DFT-PBE predicts that monoclinic C4 Nb1 Ta2 Ti1 V2 [Pm] has an average Ti-site bond length (3 nearest neighbors) of 2.102 Å.